Simulation summary

Task: estimate the r²SCAN result for neutral $\mathrm{V_{Te}}$ (site 4 of 4) in Cd$_5$STe$_4$ (space group Cm) (30-atom supercell, referenced to the pure elements).
Answer: E$_f$ 2.88 eV

Q: What does PBEsol give for CrSi2-type TaGe$_2$(0001) surface (film 9.0 angstroms in thickness)?
A: The surface energy is 2.06 J/m^2.

Task: estimate the r²SCAN result for neutral $\mathrm{S_{Te}}$ (site 1 of 2) in Pd$_2$Te$_2$SeS (space group P2$_1$) (24-atom supercell, referenced to the pure elements) (remark: doubtful: it includes the strain energy of another functional's geometry).
Answer: E$_f$ -0.41 eV

Task: estimate the PBEsol+D3(BJ) result for the (110) surface of In2SeS (space group Pmn21) (11.4 Å film).
Answer: calculated min. direct gap 0.724 eV

Q: What does PET-OMAD-S (machine-learned potential) give for Pd6Cu5Ge (space group Cmmm)?
A: The formation enthalpy is -0.25 eV atom⁻¹.

Task: estimate the M11 result for Yb6O6Se2S (space group P-31m) (remark: 4f levels left out).
Answer: calculated E$_g$ 7.79 eV

Q: What does LAK give for Ge$_7$Si$_5$C$_2$ (space group R3m) (remark: doubtful: it includes the strain energy of another functional's geometry)?
A: The formation enthalpy is 0.41 eV atom⁻¹.

Task: estimate the r2SCAN+rVV10 result for InRu$_4$Sc$_5$(101) surface (space group P4/mmm) (film 12.6 angstroms in thickness).
Answer: surface energy 2.32 J/m^2

Task: estimate the HSE06 result for Pb substituting for As in LaPtAs (space group P63/mmc) (1 in 12).
Answer: substitutional energy 2.04 eV

Q: What does PET-OMat-S (machine-learned potential) give for the (100) surface of AgSbSe3 (space group C2/m) (13.6 Å film)?
A: The surface energy is 0.21 J/m^2.

Q: What does HSE06 give for Zn substituting for Ti in B11 TiAu (space group P4/nmm) (1 in 16)?
A: The N(E) within ~0.4 eV of E$_F$ is 0.442 states/eV per atom.

Q: What does r2SCAN+rVV10 give for PdCoSb$_2$(10$\bar{1}$0) surface (space group P$\bar{3}$m1) (film 6.8 angstroms in thickness)?
A: The surface energy is 1.20 J/m^2.